First-principles data

[DFT-r2SCAN] zinc orthosilicate-III, calculated at 600 K: lattice heat conductivity = 5.1 W/m·K, κ_lat without phonon-isotope scattering = 5.2 W/m·K, lattice thermal conductivity at a grain size of 100 nm = 3.4 W/m·K, lattice thermal diffusivity (D_lat) = 1.7 mm²/s, constant-volume heat capacity = 2.99 MJ/(m³ K), heat-capacity-weighted mean anharmonic linewidth relative to frequency (%) = 2.9
[r2SCAN+U] rhombohedral cobaltous oxide (space group R-3m, rhombohedral), calculated at 300 K: lattice heat conductivity = 21 W/m·K, κ_lat without phonon-isotope scattering = 21 W/m·K, lattice thermal conductivity at a grain size of 100 nm = 14 W/m·K, lattice thermal diffusivity (D_lat) = 5.9 mm²/s, constant-volume heat capacity = 3.58 MJ/(m³ K), heat-capacity-weighted mean anharmonic linewidth relative to frequency (%) = 2.5
[DFT-r2SCAN] Y3AuS6 (space group P-1), at 300 K: lattice heat conductivity = 3.8 W/m·K, κ_lat without phonon-isotope scattering = 3.8 W/m·K, lattice thermal conductivity at a grain size of 100 nm = 2.3 W/m·K, lattice thermal diffusivity (D_lat) = 2.3 mm²/s, constant-volume heat capacity = 1.64 MJ/(m³ K), heat-capacity-weighted mean anharmonic linewidth relative to frequency (%) = 2.2
[r2SCAN+rVV10] CdI2-type magnesium diiodide, calculated at 300 K: lattice heat conductivity = 2.7 W/m·K, κ_lat without phonon-isotope scattering = 2.7 W/m·K, lattice thermal conductivity at a grain size of 100 nm = 2.2 W/m·K, lattice thermal diffusivity (D_lat) = 2.3 mm²/s, constant-volume heat capacity = 1.17 MJ/(m³ K), heat-capacity-weighted mean anharmonic linewidth relative to frequency (%) = 6.5
[DFT-r2SCAN] orthorhombic ordered Ba0.5Sr0.5CuO2 (space group Amm2, orthorhombic), calculated at 300 K: lattice thermal conductivity κL in the a direction = 5.1 W/m·K, κL,b = 2.7 W/m·K, κL along c = 3.0 W/m·K
[DFT-r2SCAN] cubic YOF (space group F-43m), at 300 K: lattice heat conductivity = 14 W/m·K, κ_lat without phonon-isotope scattering = 14 W/m·K, lattice thermal conductivity at a grain size of 100 nm = 9.4 W/m·K, lattice thermal diffusivity (D_lat) = 5.2 mm²/s, constant-volume heat capacity = 2.63 MJ/(m³ K), heat-capacity-weighted mean anharmonic linewidth relative to frequency (%) = 2.4
[DFT-r2SCAN] BaCu2Si2O7 (space group Pnma), at 300 K: lattice thermal conductivity κL in the a direction = 2.6 W/m·K, κL,b = 3.6 W/m·K, κL along c = 4.2 W/m·K
[DFT-r2SCAN] T′-neodymium copper oxide, calculated at 600 K: lattice thermal conductivity κL in the a direction = 4.4 W/m·K, κL,b = 4.4 W/m·K, κL along c = 2.2 W/m·K
[r2SCAN+rVV10] monoclinic PrKSiS4 (space group P21, monoclinic), calculated at 300 K: lattice heat conductivity = 0.93 W/m·K, κ_lat without phonon-isotope scattering = 0.95 W/m·K, lattice thermal conductivity at a grain size of 100 nm = 0.75 W/m·K, lattice thermal diffusivity (D_lat) = 0.64 mm²/s, constant-volume heat capacity = 1.45 MJ/(m³ K), heat-capacity-weighted mean anharmonic linewidth relative to frequency (%) = 3.2
[DFT-r2SCAN] monoclinic BeMgS2 (space group Cm, monoclinic), calculated at 600 K: lattice thermal conductivity κL in the a direction = 8.0 W/m·K, κL,b = 11 W/m·K, κL along c = 9.1 W/m·K
[DFT-r2SCAN] hexagonal AlMgCe3S7 (space group P63, hexagonal), calculated at 600 K: lattice thermal conductivity κL in the a direction = 0.91 W/m·K, κL,b = 0.91 W/m·K, κL along c = 1.4 W/m·K
[r2SCAN+rVV10] tetragonal PdKPS4 (space group P42/mnm, tetragonal), calculated at 300 K: lattice heat conductivity = 1.1 W/m·K, κ_lat without phonon-isotope scattering = 1.2 W/m·K, lattice thermal conductivity at a grain size of 100 nm = 1.1 W/m·K, lattice thermal diffusivity (D_lat) = 0.86 mm²/s, constant-volume heat capacity = 1.32 MJ/(m³ K), heat-capacity-weighted mean anharmonic linewidth relative to frequency (%) = 5.9